Calculated properties

formula  case  functional  remark  result
Si–N bond cleavage in Si(NH$_2$)F$_2$-NHSiH$_3$ (a silicon nitride cluster model) by OH⁻ with N(CH$_3$)$_4$⁺ in aqueous solution  extra explicit H2O: 3, etchant: 1 mol/L, preassociated, mechanism: associative  ωB97M-V/SMD//B3LYP-D4  this method missed its lab check; the vibrations don't confirm a saddle  electronic energy of the first transition state relative to the separated reactants (Si-O forms and H transfer) -35.7 kJ/mol
Si–Si bond oxidation in SiF$_3$-SiH$_2$SiH$_3$ (Si cluster model) by aqueous HO$_2$⁻  extra explicit H2O: 3, etchant: 1 mol/L, reaction type: multistep oxidation  ωB97M-V/SMD//B3LYP-D4  this method missed its lab check; no saddle was found, so a constrained structure stands in for it  electronic energy of the first transition state relative to the separated reactants (Si-O forms and H transfer) -28.6 kJ/mol
aqueous cleavage of the Si-O bond of Si(OH)-O at a corner of the cube Si8O12, whose other corners bear H (a cluster model of SiO2) by HF  associative pathway, 3 additional explicit waters, etchant concentration 1 mol/L  ωB97M-V/SMD//B3LYP-D4  this method missed its lab check  electronic energy of the first transition state relative to the separated reactants (Si-F forms and H transfer) -1.2 kJ/mol; electronic energy of the intermediate relative to the separated reactants (adduct) -9.6 kJ/mol; electronic energy of the second transition state relative to the separated reactants (Si-O breaks and 2 H transfers) 5.1 kJ/mol
Si–Si bond oxidation in Si(SiH$_3$)(OH)$_2$-SiH$_3$ (Si cluster model) by aqueous HO$_2$⁻  1 extra explicit H2O, etchant concentration 1 mol/L, multi-step oxidative route  ωB97M-V/SMD//B3LYP-D4  this method missed its lab check; no saddle was found, so a constrained structure stands in for it; with so few waters the separated reactants lie too high, so the etchant seems too reactive  electronic energy of the first transition state relative to the separated reactants (Si-O forms) -47.2 kJ/mol